Computed values

We ran DFT (r2SCAN) on DyMgAg (P-62m) and found that its mean net atomic charge of Dy from Bader analysis is 1.39 e, its mean net atomic charge of Mg from Bader analysis is 1.26 e and its mean net atomic charge of Ag from Bader analysis is -2.65 e.
We ran r2SCAN+U on Ra2CdNpO6 (Fm-3m) and found that its mean net atomic charge of Ra from Bader analysis is 1.64 e, its mean net atomic charge of Cd from Bader analysis is 1.33 e, its mean net atomic charge of Np from Bader analysis is 2.74 e and its mean net atomic charge of O from Bader analysis is -1.23 e.